Simulation summary

C3H4Cl2CuN2S (P2_1/c) by r²SCAN+rVV10 → G-modulus 9.3 GPa, Young's modulus 24.3 GPa, Poisson's ratio ν 0.30, density 2.40 g/cm³, B 17.3 GPa, universal anisotropy index (5G_V/GR + KV/KR − 6) 3.5
SnZnF4 (C2/c) by DFT (r2SCAN) → dNN(Zn–F) 1.99 Å, dNN(Sn–F) 2.28 Å
Bi2Mo2O13Te2 (P-1) by r²SCAN shifted to the HSE06 gap → n(0) 2.30, high-frequency dielectric constant 5.30, refractive index n (λ = 589 nm) 2.40, long-wavelength Δn 0.074, birefringence at 589 nm 0.085, Abbe coefficient 18
ordered Ba0.5Ca0.5Au2 (P6/mmm) by DFT (r2SCAN) → width of the hyperbolic region 0.00 eV, mean ε2 over 800–2500 nm (interband only, no Drude term) 15
VGdO4 (P4/nbm) by r²SCAN shifted to the HSE06 gap → photon energy at which the direct absorption coefficient reaches 1 μm⁻¹ 4.16 eV, calculated absorption threshold measured from the band-gap energy 0.34 eV, photon energy at which the direct absorption coefficient reaches 10 μm⁻¹ 4.62 eV, coefficient of direct absorption for 589 nm light 0.00 per μm, photovoltaic efficiency limit of a 0.5 μm film from direct optical transitions 0.0 %
AlZnPSe (R3m) by DFT (r2SCAN) → rate of change of the band gap with pressure -24.4 meV/GPa, calculated dE_g/d ln V 1.89 eV, calculated volume deformation potential of the minimum direct band gap -4.75 eV, B 77.4 GPa
wurtzite InP (P6_3mc) by r²SCAN+rVV10 → ⟨q_Bader⟩(In) 0.97 e, ⟨q_Bader⟩(P) -0.97 e
LaBaLiTeO6 (F-43m) by DFT (r2SCAN) → absolute value of the nuclear quadrupole coupling constant of oxygen 5.28 MHz, maximum oxygen nuclear quadrupole resonance (NQR) frequency 1.49 MHz